With r2SCAN+rVV10, we obtain for rhombohedral NaLiSr2Th2Cu5Si5 [R3m] a density of 5.77 g/cc, an E_coh of 4.46 eV/atom and a DOS(EF) of 0.215 per eV per atom.
Calculations on CsCa4Ta4VO16 [P21/c] with DFT-r2SCAN yield a density of 6.36 g/cc, a decomposition energy ΔEd (compound minus competing phases) of 3 meV atom⁻¹ and an E_coh of 6.68 eV/atom.
With DFT-r2SCAN, we obtain for orthorhombic Ta2NbC3 [Cmcm] a density of 12.21 g/cc, a decomposition energy ΔEd (compound minus competing phases) of 2 meV atom⁻¹, an E_coh of 8.22 eV/atom and a DOS(EF) of 0.17 per eV per atom.
Calculations on tetragonal ZrAu2 [I4/mmm] with DFT-r2SCAN yield a density of 14.31 g/cc, a decomposition energy ΔEd (compound minus competing phases) of -36 meV atom⁻¹, an E_coh of 4.82 eV/atom and a DOS(EF) of 0.34 per eV per atom.
Calculations on orthorhombic Ti2IrO6 [Pmma] with DFT-r2SCAN yield a density of 6.74 g/cc, a decomposition energy ΔEd (compound minus competing phases) of 31 meV atom⁻¹, an E_coh of 6.23 eV/atom and a DOS(EF) of 0.18 per eV per atom.
Calculations on monoclinic ordered PdTe1.5S0.5 [Cm] with r2SCAN+rVV10 yield a density of 7.59 g/cc, a decomposition energy ΔEd (compound minus competing phases) of 49 meV atom⁻¹, an E_coh of 3.52 eV/atom and a DOS(EF) of 0.46 per eV per atom.
With DFT-PBEsol, we obtain for Co21Si2C6 [Fm-3m] a density of 8.70 g/cc, a decomposition energy ΔEd (compound minus competing phases) of 26 meV atom⁻¹ and a DOS(EF) of 0.59 per eV per atom.
With r2SCAN+rVV10, we obtain for orthorhombic MgScInS4 [Imma] a density of 3.38 g/cc, a decomposition energy ΔEd (compound minus competing phases) of 19 meV atom⁻¹ and an E_coh of 4.53 eV/atom.
Calculations on tetragonal Ca2ScSbN4 [P4122] with r2SCAN+rVV10 yield a density of 4.93 g/cc and an E_coh of 4.92 eV/atom.
With DFT-r2SCAN, we obtain for Tl2Ru2O7 pyrochlore a density of 9.00 g/cc, a decomposition energy ΔEd (compound minus competing phases) of -6 meV atom⁻¹ and an E_coh of 4.37 eV/atom.
With DFT-r2SCAN, we obtain for triclinic Ta6Ir7Ge2As5 [P1] a density of 13.15 g/cc, a decomposition energy ΔEd (compound minus competing phases) of 79 meV atom⁻¹ and an E_coh of 6.55 eV/atom.
With r2SCAN+rVV10, we obtain for orthorhombic KCuZrS3 [Cmcm] a density of 3.80 g/cc and an E_coh of 4.88 eV/atom.
Calculations on orthorhombic BaPd2Sn [Pmmn] with DFT-r2SCAN yield a density of 7.49 g/cc, a decomposition energy ΔEd (compound minus competing phases) of -34 meV atom⁻¹, an E_coh of 4.13 eV/atom and a DOS(EF) of 0.61 per eV per atom.
With DFT-r2SCAN, we obtain for tetragonal Sc8NiRuPd5Hg [P4/nmm] a density of 7.26 g/cc, a decomposition energy ΔEd (compound minus competing phases) of 53 meV atom⁻¹, an E_coh of 4.74 eV/atom and a DOS(EF) of 0.60 per eV per atom.
Calculations on rhombohedral Cs2NaLi3Bi2 [R3m] with r2SCAN+rVV10 yield a density of 4.40 g/cc, a decomposition energy ΔEd (compound minus competing phases) of 72 meV atom⁻¹ and an E_coh of 2.10 eV/atom.
With DFT-r2SCAN, we obtain for orthorhombic AgTa3Se6 [Cmc21] a density of 7.91 g/cc, a decomposition energy ΔEd (compound minus competing phases) of 36 meV atom⁻¹, an E_coh of 5.00 eV/atom and a DOS(EF) of 0.51 per eV per atom.
Calculations on orthorhombic In2AlAs3 [Cmc21] with r2SCAN+rVV10 yield a density of 5.10 g/cc, a decomposition energy ΔEd (compound minus competing phases) of 6 meV atom⁻¹ and an E_coh of 3.47 eV/atom.
Calculations on tetragonal Hf3Bi2 [I4/mmm] with optB86b-vdW yield a density of 13.07 g/cc, a decomposition energy ΔEd (compound minus competing phases) of 78 meV atom⁻¹ and a DOS(EF) of 0.62 per eV per atom.
When UCoGa5 (P4/mmm) is measured, the density is 8.88 g/cm³ (HoGa5Co type, single crystal, X-ray density, X-ray diffraction). Calculations on tetragonal UCoGa5 [P4/mmm] with DFT-r2SCAN yield a density of 8.93 g/cc, a decomposition energy ΔEd (compound minus competing phases) of -27 meV atom⁻¹, an E_coh of 3.86 eV/atom and a DOS(EF) of 0.46 per eV per atom.
Calculations on rhombohedral Sr3(AsO4)2 [R-3m] with r2SCAN+rVV10 yield a density of 5.04 g/cc, a decomposition energy ΔEd (compound minus competing phases) of -174 meV atom⁻¹ and an E_coh of 5.26 eV/atom.
Calculations on monoclinic BiScSiO5 [P21/c] with DFT-r2SCAN yield a density of 5.60 g/cc, a decomposition energy ΔEd (compound minus competing phases) of 2 meV atom⁻¹ and an E_coh of 5.91 eV/atom.
With DFT-PBEsol, we obtain for orthorhombic Cs2NiPt3Ge4 [C222] a density of 8.43 g/cc, a decomposition energy ΔEd (compound minus competing phases) of 29 meV atom⁻¹ and a DOS(EF) of 0.40 per eV per atom.
With r2SCAN+rVV10, we obtain for Ca4BiPO [P4/nmm] (no spin) a density of 4.13 g/cc and an E_coh of 4.38 eV/atom.
Calculations on rhombohedral HfTi2Nb2C4As [R-3m] with DFT-r2SCAN yield a density of 7.87 g/cc, a decomposition energy ΔEd (compound minus competing phases) of 43 meV atom⁻¹, an E_coh of 7.07 eV/atom and a DOS(EF) of 0.44 per eV per atom.